First-principles data

At the HSE06 level, the (100) face of potassium lithium sulfide KLiS (space group P4/nmm) (17.1 Å thick film) shows a CBM depth below vacuum of 1.30 eV.

According to LDA, the (001) face of mercury phosphide HgP2 (space group P43212) (4.9 Å thick film) has a CBM depth below vacuum of 3.51 eV.

At the HSE12s level, a 2D sheet of As1 P3 (remark: doubtful) shows a CBM depth below vacuum of 3.76 eV.

At the r2SCAN level, a 2D sheet of Ga3 In3 S1 Se5 (remark: doubtful) shows a CBM depth below vacuum of 4.12 eV.

At the r2SCAN level, the (11-20) face of zinc telluride ZnTe (space group P6422) (5.0 Å thick film) shows a CBM depth below vacuum of 3.70 eV. When ZnTe (F-43m) is measured, the electron affinity is 3.5 eV (approximate value).

At the sX-LDA level, a (11-20) film of ZnAlPS (about 13 Å thick (on the ordered crystal's own axes)) shows a CBM depth below vacuum of 4.17 eV.

According to BLYP+D3, the (010) face of As2 Ga3 In1 P2 (space group Cm) (6.0 Å thick film) has a CBM depth below vacuum of 4.29 eV.

At the r2SCAN level, the (10-10) face of yttrium silver selenide YAgSe2 (space group P-3m1) (13.9 Å thick film) shows a CBM depth below vacuum of 4.07 eV.

At the r²SCAN+D3(BJ)-ATM level, the (001) face of C1 Sc4 Sn2 (space group I4/mmm) (14.8 Å thick film) shows a CBM depth below vacuum of 3.59 eV.

At the rVV10 level, a 2D sheet of hafnium zirconium sulfide HfZrS4 (space group C2/c) (1-layer slab) shows a CBM depth below vacuum of 5.32 eV.

At the mTASK level, the (010) face of calcium arsenide CaAs2 (space group Pnma) (9.4 Å thick film) shows a CBM depth below vacuum of 2.12 eV.

At the r2SCAN level, the (010) face of lanthanum zinc titanium oxide La2ZnTiO6 (space group P21/c) (8.4 Å thick film) shows a CBM depth below vacuum of 2.60 eV.

At the HISS+SOC level, the (100) face of Br1 N1 Zn2 (space group Pna21) (12.4 Å thick film) shows a CBM depth below vacuum of 3.37 eV.

At the rVV10 level, a 2D sheet of Al1 P1 S1 Si1 (space group P3m1) (2 ML) (remark: doubtful) shows a CBM depth below vacuum of 5.04 eV.

According to r2SCAN, the (101) face of Al1 Na1 Po2 (space group I4/mcm) (8.0 Å thick film) has a CBM depth below vacuum of 3.29 eV.

According to TASK, the (100) face of strontium magnesium silicide SrMgSi (space group Pnma) (7.7 Å thick film) has a CBM depth below vacuum of 2.30 eV.